First-principles data

Calculations on perovskite BaTiO3 with 1 Y substituting for Ti and 1 H interstitial per 8 formula units (lowest-energy config. found, stress = 0, SG P1, pseudocubic a ≤ b ≤ c) with LDA (remark: the same calculation in PBEsol on the r2SCAN+rVV10 structure missed its lab check) yield an optical permittivity along a of 5.64, an optical permittivity along b of 5.47 and an optical permittivity along c of 5.36.
Calculations on TiO2 (anatase, 16 f.u.) with Ti partially replaced by 1 La and 1 P (space group P1, fully optimized lattice, most stable atomic arrangement found, axes referred to ideal anatase with a ≤ b) with PBEsol (remark: the same calculation in PBEsol on the r2SCAN+rVV10 structure missed its lab check) yield an optical permittivity along a of 6.42, an optical permittivity along b of 5.84 and an optical permittivity along c of 5.56.